{"formula": "OH- and NH-terminated β-Si₃N₄(0001) (6.0 OH/nm², 6.0 NH/nm²)", "case": "bis(acetylacetonato)dicarbonylruthenium adsorbed, 1.50 nm² surface unit cell", "xc": "HSE06-D3(BJ)//r²SCAN+rVV10", "remark": "not checked against measurements; the slab has a lower form", "non-dissociative adsorption energy (negative if bound) [eV]": -0.94}
{"formula": "a-SiO₂ with an OH site density of 4.1 sites/nm²", "case": "bis(ethylcyclopentadienyl)ruthenium adsorbed on a full inhibitor layer of dichlorodimethylsilane (bound by SiMe2Cl2 + H* → SiC2H6Cl* + HCl; 2.8 per nm²), less one molecule per cell,, 1.45 nm² surface unit cell", "xc": "rev-vdW-DF2//r²SCAN+rVV10", "remark": "not checked against measurements; one patch of a glass that a learned potential made; the slab has a lower form", "non-dissociative adsorption energy (negative if bound) [eV]": -0.75}